First-principles data

Formula, System, Method, Remark, (+/−) CTL above the VBM [eV]
N on O's site in amorphous In-Ga-Zn oxide (In:Ga:Zn = 1:4:1), mean over sites, HSE06, "a learned potential made the glass; not checked against measurements, and a related check on crystals missed", 1.89